Calculated properties

Q: What does DD-PBE0 on HSE06 geometries give for an aluminum atom occupying a hafnium lattice site neighboring an yttrium atom occupying a hafnium lattice site in ferroelectric orthorhombic hafnium dioxide (charge -1, spin 1/2, about C1 symmetry, nucleus: Hf with 7 O at 2.06 to 2.22 Å, 3.58 Å from the atom with the most spin) (remark: this charge is never the stable one; the electron may be partly the host's own)?
A: The net unpaired spin inside the atomic Voronoi polyhedron is -0.001 electrons.

Task: estimate the r²SCAN on HSE06 geometries result for a silver atom occupying a silicon lattice site in zinc-blende silicon carbide (3C polytype, charge +1, spin 1, about C3v symmetry, nucleus: Si with 4 C at 1.85 to 1.88 Å, 1.85 Å from the atom with the most spin, mean of 6 alike).
Answer: net unpaired spin inside the atomic Voronoi polyhedron 0.009 electrons

Q: What does PBEsol on HSE06 geometries give for a silicon atom occupying an indium lattice site neighboring an indium vacancy in indium(III) phosphide (charge -1, spin 1/2, about C1 symmetry, nucleus: In with 4 P at 2.55 to 2.57 Å, 2.56 Å from the atom with the most spin)?
A: The net unpaired spin inside the atomic Voronoi polyhedron is 0.006 electrons.

Task: estimate the HSE06 result for a boron atom occupying a silicon lattice site neighboring an yttrium atom occupying a hafnium lattice site in hafnium orthosilicate (space group I4$_{1}$/amd) (charge -1, spin 1/2, about Cs symmetry, nucleus: Hf with 8 O at 2.10 to 2.26 Å, 4.19 Å from the atom with the most spin).
Answer: net unpaired spin inside the atomic Voronoi polyhedron 0.009 electrons, integrated s spin density inside the atomic PAW sphere 0.001 electrons, atomic p spin population ρ$_{p}$ (PAW sphere) 0.002 electrons and integrated d spin density inside the atomic PAW sphere 0.006 electrons

Task: estimate the r²SCAN on HSE06 geometries result for a technetium atom occupying a silicon lattice site in zinc-blende Si$_{0.5}$Ge$_{0.5}$ (space group F$\bar{4}$3m) (an ordered alloy, charge 0, spin 1/2, about D2d symmetry, nucleus: Si with 4 Ge at 2.40 to 2.41 Å, 3.93 Å from the atom with the most spin, mean of 4 alike).
Answer: net unpaired spin inside the atomic Voronoi polyhedron 0.022 electrons

Q: What does PBEsol on HSE06 geometries give for a fluorine atom occupying an oxygen lattice site neighboring a lanthanum atom occupying a hafnium lattice site in ordered Hf$_{0.5}$Zr$_{0.5}$O$_{2}$ (space group Pc) (polar orthorhombic phase, Hf and Zr in alternate (001) planes, charge -1, spin 1/2, on the O site with 1 Hf and 2 Zr at a mean 2.11 Å, about C1 symmetry, nucleus: F with 2 Zr at 2.16 to 2.19 Å and 1 La at 2.44 Å, part of the defect, 2.16 Å from the atom with the most spin)?
A: The net unpaired spin inside the atomic Voronoi polyhedron is 0.012 electrons.

Q: What does HSE06 give for a substitutional bismuth dopant neighboring a substitutional tellurium dopant in silicon (charge 0, spin 1/2, about C3v symmetry, nucleus: Si with 4 Si at 2.34 to 2.36 Å, 5.74 Å from the atom with the most spin, mean of 3 alike) (remark: probably depends on the cell's size)?
A: The net unpaired spin inside the atomic Voronoi polyhedron is 0.005 electrons, the integrated s spin density inside the atomic PAW sphere is 0.002 electrons and the atomic p spin population ρ$_{p}$ (PAW sphere) is 0.001 electrons.

Task: estimate the r²SCAN on HSE06 geometries result for an iridium atom occupying an aluminum lattice site in α-aluminium oxide (charge -3, spin 1/2, about C1 symmetry, nucleus: Ir with 3 O at 1.98 to 2.25 Å, part of the defect and with the most spin) (remark: this charge is never the stable one).
Answer: net unpaired spin inside the atomic Voronoi polyhedron 0.680 electrons

Q: What does DD-PBE0 on HSE06 geometries give for a calcium atom occupying an aluminum lattice site neighboring a hafnium atom occupying an aluminum lattice site in aluminum nitride (charge +1, spin 1/2, about C1 symmetry, nucleus: Hf with 4 N at 1.98 to 2.05 Å, part of the defect, 4.74 Å from the atom with the most spin)?
A: The net unpaired spin inside the atomic Voronoi polyhedron is 0.000 electrons.

Q: What does DD-PBE0 on HSE06 geometries give for Re on Mg's site in MgO (space group Fm-3m) (charge +2, spin 3/2, about Oh symmetry, nucleus: Re with 6 O at 2.04 Å, part of the defect and with the most spin)?
A: The net unpaired spin inside the atomic Voronoi polyhedron is 2.284 electrons.

Q: What does PBEsol on HSE06 geometries give for a palladium atom occupying a tin lattice site in rutile stannic oxide (charge +1, spin 1/2, about C2v symmetry, nucleus: Sn with 6 O at 2.06 to 2.07 Å, 3.71 Å from the atom with the most spin, mean of 2 alike)?
A: The net unpaired spin inside the atomic Voronoi polyhedron is 0.000 electrons.

Q: What does r²SCAN on HSE06 geometries give for the gallium–vacancy pair in germanium (at the measured lattice, charge 0, spin 1/2, about Cs symmetry, nucleus: Ge with 4 Ge at 2.45 to 2.46 Å, 6.29 Å from the atom with the most spin, mean of 2 alike) (remark: sensitive to the k-mesh)?
A: The net unpaired spin inside the atomic Voronoi polyhedron is 0.018 electrons.

Task: estimate the DD-PBE0 on HSE06 geometries result for a hafnium atom occupying a silicon lattice site neighboring interstitial oxygen in α-quartz silicon dioxide (space group P3$_{2}$21) (charge +2, spin 1, about C1 symmetry, nucleus: Hf with 6 O at 1.89 to 2.62 Å, part of the defect, 3.44 Å from the atom with the most spin).
Answer: net unpaired spin inside the atomic Voronoi polyhedron -0.001 electrons

Q: What does DD-PBE0 on HSE06 geometries give for a vanadium atom occupying a silicon lattice site in sinoite (disilicon dinitride oxide) (charge 0, spin 1/2, about C1 symmetry, nucleus: Si with 1 O at 1.62 Å and 3 N at 1.70 to 1.73 Å, 3.01 Å from the atom with the most spin)?
A: The net unpaired spin inside the atomic Voronoi polyhedron is 0.003 electrons.

Task: estimate the DD-PBE0 on HSE06 geometries result for Rh on Si's site in β-Si3N4 (space group P63/m) (charge -2, spin 3/2, about Cs symmetry, nucleus: Si with 4 N at 1.64 to 1.76 Å, 3.08 Å from the atom with the most spin, mean of 2 alike).
Answer: net unpaired spin inside the atomic Voronoi polyhedron 0.014 electrons

Task: estimate the r²SCAN on HSE06 geometries result for Ge on La's site next to Si on La's site in hexagonal La2O3 (space group P-3m1) (charge +1, spin 1/2, about C1 symmetry, nucleus: La with 7 O at 2.31 to 3.01 Å, 4.88 Å from the atom with the most spin) (remark: this charge is never the stable one).
Answer: net unpaired spin inside the atomic Voronoi polyhedron 0.004 electrons